Crystal & Space group & Functional & Remark & net magnetic moment μ [μB/atom] \\
\hline
Cs1 Fe1 La1 O3 & P63/mmc & r2SCAN+U & - & 0.0 \\
Al1 Cu1 Ra2 S4 & Fddd & HSE06 & - & 0.0 \\
C2 F2 O6 Pb3 & Cm & r2SCAN+rVV10 & - & 0.0 \\
La3CrSbN3 & P63/m & r2SCAN+rVV10 & - & 0.0 \\
Cs1 F3 Mg1 & P63/mmc & r²SCAN & - & 0.0 \\
Cu1 Na1 O6 Pd2 & Cmmm & r²SCAN & - & 0.1 \\
Cu3 O4 Sr1 & Pm-3n & r²SCAN & - & 0.0 \\
Cu10 Pd5 Sn3 & I4mm & PBEsol & - & 0.0 \\
Al1 Ga1 Ho1 & P-6m2 & r²SCAN & 4f moments left out & 0.0 \\
Hg2 I1 Na1 O2 & P6222 & r2SCAN+rVV10 & - & 0.0 \\
B1 Fe4 P1 & P-6 & r²SCAN & - & 1.4 \\
LiZrAsS & R3m & HSE06 & - & 0.0 \\
La1 Mn1 Ni4 & P-6m2 & r²SCAN & - & 0.8 \\
Be5 Rh4 & P-31m & r²SCAN & - & 0.0 \\
Au1 Cl4 Rb1 & I4/mcm & r2SCAN+rVV10 & - & 0.0 \\
Be2 Fe3 Ir1 V2 & Pn-3m & r²SCAN & - & 0.1 \\
C1 Cl2 Zr2 & P-3m1 & r2SCAN+rVV10 & - & 0.0 \\
C1 Cl1 Li5 & P4/mmm & r2SCAN+rVV10 & - & 0.0 \\
Ba2 Cd1 O6 U1 & Fm-3m & r²SCAN & - & 0.0 \\
Hg1 K1 Lu1 Te3 & Cmcm & r²SCAN & - & 0.0 \\
Be1 Hf2 P2 & P63/mmc & r²SCAN & - & 0.0 \\
I1 Ni2 Y2 & P63/mmc & r2SCAN+rVV10 & the magnetic order is undecided & 0.0 \\
Co2 F12 Na5 & R3 & r2SCAN+U & the magnetic order is undecided & 0.2 \\
Cr1 Ge1 O4 & Pmn21 & r2SCAN+U & the magnetic order is undecided & 0.3 \\